Calculated properties

When ordered ZnS0.625Se0.375 [P3m1] is calculated with WC, the CBM effective mass is 0.14 m_e.

We ran DFT (LDA) on KHfAsCl2 [P-6m2] (remark: doubtful) and found that its CBM effective mass is 1.49 m_e.

When wolframite-type ScNbO4 (ε_biax = -1% in the (001) plane) is calculated with rSCAN, the CBM effective mass is 1.71 m_e.

When 2H-WSe2 [P63/mmc] is calculated with GFN1-xTB (tight binding), the CBM effective mass is 0.56 m_e.

When ordered Ta1.5Nb0.5O5 [Pmm2] (+1.5% strain applied along the [001] axis) is calculated with DFT-r2SCAN, the CBM effective mass is 0.61 m_e.

When Y2ScInN4 [Pmmm] is calculated with DFT-PBE, the CBM effective mass is 0.20 m_e.

We ran PBE+D3(BJ) on ZnSnO2 [P4mm] (on the lattice of CdSnO2) and found that its CBM effective mass is 0.39 m_e.

When ScGaO3 [P63/mmc] is calculated with DFT-PBEsol, the CBM effective mass is 0.37 m_e.

When HfGeO4 [I41/a] (+1.5% biaxial strain in the (001) plane) is calculated with DFT-PBEsol, the CBM effective mass is 0.74 m_e.

We ran DFT-r2SCAN on ordered Hf0.75Zr0.25O2 [P-42m] (ε_biax = -0.75% in the (001) plane) and found that its CBM effective mass is 0.97 m_e.

When W2SSe3 [P3m1] is calculated with PBE+D3(BJ), the CBM effective mass is 0.47 m_e.

We ran DFT-r2SCAN on ordered GaP0.4As0.6 [Imm2] and found that its CBM effective mass is 0.08 m_e.

When Cu2Se [Pn-3m] is calculated with DFT-r2SCAN, the CBM effective mass is 0.35 m_e.

We ran DFT-r2SCAN on ordered CdSe0.25Te0.75 [P3m1] (ε_biax = -1% in the (0001) plane) and found that its CBM effective mass is 0.10 m_e.

When PbZnSSe [P3m1] is calculated with DFT-PBEsol (remark: doubtful), the CBM effective mass is 0.36 m_e.

We ran DFT (LDA) on perovskite MgGeO3 (ε_biax = -0.5% in the (001) plane) and found that its CBM effective mass is 0.38 m_e.

We ran DFT-PBE on BaTiTe2H2 [Pmm2] (remark: doubtful: the gap is so narrow that the bands may be inverted) and found that its CBM effective mass is 0.61 m_e.

When Ba2HgO3 [C2/c] is calculated with DFT-PBE, the CBM effective mass is 0.44 m_e.

We ran DFT-PBEsol on CdHgZn6S8 [P3m1] (shear strain of +2.25% between the [11-20] and [1-100] directions) and found that its CBM effective mass is 0.16 m_e.

When In3Ga2AlAs6 [C2] is calculated with r2SCAN+D3(BJ), the CBM effective mass is 0.05 m_e.

When 4H-ZnS [P63mc] is calculated with DFT (LDA), the CBM effective mass is 0.17 m_e. In experiments on ZnS (phase not stated), the electron mass is 0.27 m_e.

When HfGe2Si3N8 [Cm] (+1.6% strain applied along the [001] axis) is calculated with DFT-PBEsol, the CBM effective mass is 0.36 m_e.

When cotunnite-type SrH2 [Pnma] (ε_biax = -3.6% in the (001) plane) is calculated with DFT-PBE, the CBM effective mass is 0.57 m_e.

When HfZr2TiO8 [Cm] is calculated with DFT-PBE, the CBM effective mass is 1.02 m_e.